Simulation summary

Compound; Space group; System; Functional; Work function [eV]
Nb5AlSn2; I4/mcm, no. 140; (1 0 1) slab, 4.6 Å slab; HISS; 4.12